Calculated properties

[HSE06 hybrid DFT] monoclinic HfO2 [P21/c], Al on Hf's site next to Ta on Hf's site, charge -1, spin 1/2, about C1 symmetry, nucleus: O with 1 Al at 2.10 Å, 2 Hf at 2.15 to 2.36 Å and 1 Ta at 2.23 Å, 2.23 Å from the atom with the most spin: ¹⁷O Fermi contact term = 0.49 MHz, anisotropic part b of the ¹⁷O hyperfine interaction (A∥ = a_iso + 2b) = -3.51 MHz, oxygen-17 quadrupole coupling constant (QCC) = 1.66 MHz, η_EFG = 0.86, net spin within the atom's Voronoi cell = 0.031 electrons, net p-electron spin within the atom's projector augmented-wave sphere = 0.006 electrons